Simulation summary

DFT (r2SCAN) predicts that Li2InSn4 [P4/mbm] has a volume of 23.3 Å³ per atom.

DFT (r2SCAN) gives C1 N1 Na1 O1 [P63mc] a volume of 13.9 Å³ per atom.

DFT (r2SCAN) gives Bi1 Cs2 H2 In1 [Imm2] a volume of 32.1 Å³ per atom.

r²SCAN+rVV10 gives Cl1 Mg2 P1 [I-42d] a volume of 24.6 Å³ per atom.